DFT results

Compound  Symmetry  Case  Functional  E<sub>f</sub> [eV]
Cu<sub>2</sub>MoSe<sub>4</sub>  I-42m  neutral V<sub>Mo</sub> defect, 35-atom cell, from the pure elements  DFT-LDA  3.2